Computed values

Sn$_{2}$PdLa in Cmcm, orthorhombic, r2SCAN structure, axes a < c < b | r2SCAN + Boltzmann transport with a constant relaxation time (remark: this method missed its lab check on Hall coefficients for a constant mean free path; a component's sign depends on the scattering that is assumed; so anisotropic that a polycrystal's value can lie far from the mean) | ordinary weak-field Hall coefficient at 295 K (negative if electron-like) (field along a): 7.17 ×10⁻¹⁰ m³/C | ordinary weak-field Hall coefficient at 295 K (negative if electron-like) (field along b): 1.02 ×10⁻¹⁰ m³/C | ordinary weak-field Hall coefficient at 295 K (negative if electron-like) (field along c): 1.32 ×10⁻¹⁰ m³/C | ordinary weak-field Hall coefficient at 295 K (negative if electron-like) (averaged over directions): 3.17 ×10⁻¹⁰ m³/C
gas-phase reaction AlMe2(OiPr) + HF → AlMe2F + iPrOH | CCSD(T)//PBE0-D3(BJ) (remark: not checked against measurements) | reaction enthalpy at 298 K: -49.2 kJ/mol
one added water molecule (whole or as two hydroxyls) in amorphous In-Ga oxide (In:Ga = 1:1), at a site beside a void where it rests at charge 0 as two hydroxyls, with O bonded to In at 2.16 Å, In at 2.31 Å, In at 2.50 Å, and O bonded to Ga at 1.95 Å, In at 2.35 Å, In at 2.38 Å, Fermi level at the conduction band minimum, against water vapour | DFT-HSE06 (remark: a learned potential made the glass; not checked against measurements, and a related check on crystals missed; without dispersion; one site in one model) | formation energy (charge 0): -0.68 eV
the aqueous oxidation of the Si-Ge bond of SiH-Ge at a corner of a ten-atom cage cut from silicon and capped with H, as on a (111) face, with Si elsewhere (a cluster model of SiGe) by H2O2, 3 further explicit waters, etchant at 1 mol/L, multistep oxidation | LC-ωPBE-D3(BJ)/SMD//B3LYP-D4 (remark: this method missed its lab check; the change with temperature is unreliable; ωB97M-V's barriers for Ge and SiGe are far above those from measured etch rates) | log10 of the Eyring rate per bond in s⁻¹ (80 °C, 1 mol/L of etchant): -13.2
Si3Ge (P-4m2) with P on 2.08% of the Ge sites (2.5×10²⁰ cm⁻³), ordered alloy, periodic array of neutral dopants, at the undoped r2SCAN lattice, no spin-orbit coupling | TASK on r2SCAN geometries (remark: the same calculation in HSE06 missed its lab check) | computed change in the band gap on doping (between the host-like band edges): -0.030 eV
amorphous TiO$_{2}$ with 4.1 OH/nm², reaction O-[C4H12NSi]* + TiCl4 → O-TiCl3* + [C4H12NSi]Cl* at a full inhibitor layer of bis(dimethylamino)dimethylsilane (bound by SiMe2(NMe2)2 + H* → SiC4H12N* + C2H7N; 2.0 per nm²), less one molecule per cell,, 1.46 nm² cell, gas at 10 Pa | transition-state theory on rev-vdW-DF2//r2SCAN+rVV10 (remark: not checked against measurements; one patch of a glass that a learned potential made; with estimated vibrations) | log10 of the rate constant of the reaction from the adsorbed state in s⁻¹ (250 °C): 3.1
surface-chlorinated monoclinic HfO$_{2}$(-111) (Cl coverage: 9.2 atoms/nm²), reaction Hf(hfac)3* + Cl* → Hf vacancy + HfCl(hfac)3(g) at a top Hf atom (originally bonded to 4 O and 3 Cl), 1.31 nm² cell | r2SCAN+rVV10 (remark: not checked against measurements; a state may be metastable; crowded by its periodic images; includes the strain of a crowded layer; may include a rearrangement of the surface) | desorption energy of the etch product: 1.96 eV
an adlayer of tmeda on Ni/Si-terminated NiSi(111), 1.54 nm² cell, tmeda: tetramethylethylenediamine | r2SCAN+rVV10//rev-vdW-DF2 (remark: not checked against measurements) | mean adsorption energy per adsorbate (negative if bound) (0.6 per nm²): -2.07 eV | mean adsorption energy per adsorbate (negative if bound) (1.3 per nm²): -1.80 eV | mean adsorption energy per adsorbate (negative if bound) (1.9 per nm²): -1.53 eV | mean adsorption energy per adsorbate (negative if bound) (2.6 per nm²): -1.43 eV
4H-SiC, Mg–C complex (Mg$_{\mathrm{Si}}$–C$_{\mathrm{i}}$), 4H polytype, charge 0, on the Si site with 4 C at 1.88 to 1.89 Å and the C site with 4 Si at 1.88 to 1.90 Å, atom: C with 1 C at 1.24 Å, 2 Si at 1.88 to 1.91 Å and 1 Mg at 2.26 Å, part of the defect | r2SCAN ΔSCF (remark: such values missed their lab check; less sure, as charge may have moved towards the hole) | core-level C 1s binding-energy shift (relative to the mean over C's sites in the perfect crystal): 1.20 eV | final-state (screening) part of the C 1s shift (relative to the mean over C's sites in the perfect crystal): -0.05 eV
a (111) superlattice of perovskite SrTiO3 and CaZrO3, 3 and 1 cation planes in turn, stress-free, space group R3, pseudocubic axes a ≤ b ≤ c, single domain at 0 K and fixed strain | DFT-PBEsol (remark: the same calculation in r2SCAN+rVV10 missed its lab check; the cell is polar, so this may be a frozen ferroelectric's response; omits the quantum motion that keeps real SrTiO3 non-polar) | lowest principal static permittivity: 61.6 | middle principal static permittivity: 71.7 | highest principal static permittivity: 72.3
the gas-phase ion-pair formation e⁻ + GaH(NEtMe) → GaH⁻ + NEtMe⁺ (rearranged) + e⁻ | B2GP-PLYP-D3(BJ)//ωB97X-D3(BJ) (remark: not checked against measurements) | thermochemical threshold energy at 0 K: 6.82 eV
amorphous Al$_{2}$O$_{3}$ with 7.2 OH/nm², reaction O-H* + Hf(NMe2)4 → O-Hf(NMe2)3* + HNMe2 (Hf(NMe2)4 = tetrakis(dimethylamido)hafnium) at a full inhibitor layer of (dimethylamino)trimethylsilane (bound by SiMe3(NMe2) + H* → SiC3H9* + C2H7N; 2.7 per nm²), less one molecule per cell,, 1.11 nm² cell, gas at 10 Pa | transition-state theory on r2SCAN+rVV10 (remark: not checked against measurements; one patch of a glass that a learned potential made; the slab has a lower form; with estimated vibrations) | log10 of the net rate per site in s⁻¹, ignoring competing reactions (150 °C): 2.0 | log10 of the net rate per site in s⁻¹, ignoring competing reactions (250 °C): 0.3 | log10 of the net rate per site in s⁻¹, ignoring competing reactions (350 °C): -0.8
gas-phase DI process e⁻ + WF$_{3}$(OH) → 2e⁻ + WF$_{3}$⁺ + OH | PBE0-D3(BJ)//ωB97X-D3(BJ) (remark: not checked against measurements; a ground state's spin is unsure) | thermochemical threshold energy at 0 K: 12.88 eV
O interstitial in low-density amorphous InGaZnO$_{4}$ (5.24 g/cm³), at a site where it rests at charge 0 as a peroxide ion, with O bonded to Ga at 1.93 Å, In at 2.28 Å, and O bonded to Zn at 1.96 Å, In at 2.22 Å | DFT-HSE06 (remark: a learned potential made the glass; not checked against measurements, and a related check on crystals missed; the RPA puts such levels lower in energy; one site in one model) | transition level below conduction band (0/-2): 0.87 eV
CH$_{3}$CH(CH$_{3}$)NC(CH$_{2}$)NCH(CH$_{3}$)CH$_{3}$ on Si-terminated CoSi$_{2}$(111) | RPBE//rev-vdW-DF2 (remark: the same calculation in rev-vdW-DF2 missed its lab check) | formation energy (against CH4(g), NH3(g) and H2(g)): 9.33 eV
hydroxylated monoclinic ZrO$_{2}$(-111) surface (4.5 bridging OH/nm²), surface Zr atom (bonded to 6 O, and to O of the adsorbate; 1.6 Å below the adsorbate-free surface's top heavy atom) beside reacted BuPO3H2 (split into C4H10O3P (on Zr) and H (on O)), coverage 0.75 per nm² | r2SCAN on r2SCAN+rVV10 geometries (remark: other products may be lower) | Bader charge of Zr (ground state): 2.65 e | Bader charge of Zr (with the core hole, counting its charge): 2.70 e
zincite (ZnO), Re substitutional on Zn | r2SCAN with HSE06 band edges (remark: a lower state may be missing; a further charge may be stable) | lowest stable charge: 1 e
Ruddlesden-Popper Sr3Ti2O7 with 2 K for Sr and 2 Ta for Ti in 2 formula units, lowest arrangement found, stress-free, space group C2, the ideal Ruddlesden-Popper cell's axes a ≤ b, single domain at 0 K and fixed strain | DFT (LDA) (remark: the same calculation in r2SCAN+rVV10 missed its lab check; a very soft mode makes the permittivity uncertain along one axis) | lowest principal static permittivity: 14.8 | middle principal static permittivity: 90.8 | highest principal static permittivity: 99.4
gaseous CoF2Cl, name: chlorodifluorocobalt | ωB97M-V without VV10//ωB97X-D3(BJ) | dipole moment: 0.60 D
wurtzite Al0.67Sc0.33N with La on 4.17% of the cation sites, stress-free, one quasi-random Al30Sc16La2N48 cell, uniform polarization reversal through the layered hexagonal structure | r2SCAN+rVV10 | mean travel of the anions relative to the cations: 1.059 Å | effective charge of an anion over its travel: -3.01 e
bare Si(100) slab with p(2×2) dimer buckling, C atom (in C4H10Ga; bonded to 2 H, C and Ga; one of 2 alike) of reacted GaEt3 (split into C4H10Ga (on Si) and C2H5 (on Si)), coverage 0.85 per nm² | r2SCAN on r2SCAN+rVV10 geometries (remark: other products may be lower) | Bader charge of C (ground state): -0.34 e | Bader charge of C (with the core hole, counting its charge): -1.16 e | adsorbate's gain of Bader electrons with the core hole (which overstates the charge transfer): 0.34
intermediate in the aqueous cleavage of the Zn-O bond of Zn(OH)(H2O)2-OZn(OH)(H2O)2 (a cluster model of an oxide of In, Ga, Zn or Sn, such as IGZO or ITO) by NH2OH (by its O), 3 further explicit waters, etchant at 1 mol/L, a path on which the metal first binds the new group; at this point: with the bond whole and a new group other than water on the metal | ωB97M-V/SMD//B3LYP-D4 | Zn-O Wiberg bond order (bond to the leaving group): 0.18 | intrinsic atomic orbital charge on the central Zn: 1.54 e | intrinsic atomic orbital charge on the leaving O: -1.17 e
β-Ga$_{2}$O$_{3}$, Be–C complex (Be$_{\mathrm{Ga}}$–C$_{\mathrm{O}}$), charge +3, at a 6-fold site of Ga and a 4-fold site of O, C1 but nearly Cs symmetry, local vibrational mode: the highest of 3, an asymmetric O-C-O stretch | HSE06 at r2SCAN's lattice (remark: its lab check passed, but had no case like this) | harmonic wavenumber: 1418 cm-1
amorphous Al2O3 between TiN(001) electrodes with 5.2 more O per nm², O vacancy (3.9 Å into the amorphous Al2O3 from the electrode's outer plane; nearest its centre are Al at 2.2 Å, Al at 2.2 Å and O at 2.3 Å) in a stack | PBEsol on r2SCAN geometries (remark: atoms' shifts narrowly missed their lab check; one small model of the interface; the stack has a lower, rebuilt form) | initial-state Al 2p binding-energy shift caused by the defect (one atom 2.2 Å from the defect's centre, the lower in value of 2 sorts there): 0.05 eV | initial-state Al 2p binding-energy shift caused by the defect (one atom 2.2 Å from the defect's centre, the higher in value of 2 sorts there): 0.36 eV | initial-state O 1s binding-energy shift caused by the defect (one atom 2.3 Å from the defect's centre): 0.20 eV | initial-state Al 2p binding-energy shift caused by the defect (one atom 2.4 Å from the defect's centre): 0.33 eV | initial-state O 1s binding-energy shift caused by the defect (one atom 2.4 Å from the defect's centre): 0.22 eV | initial-state O 1s binding-energy shift caused by the defect (one atom 2.7 Å from the defect's centre, the lower in value of 2 sorts there): 0.44 eV